Computed values

Calculations on the gas-phase dissociative ionization e⁻ + GaH2(NEt2) → GaH2⁺ + NEt2 + 2 e⁻ with B2GP-PLYP-D3(BJ)//ωB97X-D3(BJ) (remark: not checked against measurements) yield a thermochemical threshold at 0 K of 10.44 eV.
With ωB97M-V//ωB97X-D3(BJ), we obtain for the gas-phase dissociative ionization e⁻ + IrCl → Ir + Cl⁺ + 2 e⁻ (remark: not checked against measurements) a thermochemical threshold at 0 K of 16.59 eV.